| formula | space group | case | observed | theory | remark | result |
|---|---|---|---|---|---|---|
| Cd2PCl | R3m | (11-20) surface, 4.3 Å film | - | PBEsol | - | electron affinity 3.75 eV |
| L10 NiCu(1 1 0) surface | - | film 10.5 angstroms in thickness | - | PBEsol | - | work function 5.00 eV |
| Al2 Cu1 Ir1(10-10) surface | P63mc | film 3.6 angstroms in thickness | - | revPBE | - | density of states within about 0.2 eV of the Fermi level 0.497 states/eV per atom |
| Pt1 Si2 Ti1 | Pmn21 | - | - | SevenNet-l3i5 (machine-learned potential) | - | volume 15.7 Å³ per atom |
| Ti5CoIn2N2 | I4/mmm | - | - | PBEsol | not the ground state; doubtful: the cell and its end members may not have kept one structure | energy of mixing from Ti3InN and Co3InN in the Pm-3m structure -6.762 meV/atom |
| trigonal SbI3 | - | freestanding sheet, 2L | bulk SbI3 (R-3): band gap = 2.2 eV | rev-vdW-DF2 | - | calculated smallest direct gap 2.100 eV |
| Br1 Pb1 S2 Sb1(1 0 0) surface | C2/m | film 6.8 angstroms in thickness | - | PBE | - | electron affinity 4.76 eV |
| ScInN2 | P3m1 | - | - | r²SCAN | - | energy of formation -1.00 eV per atom |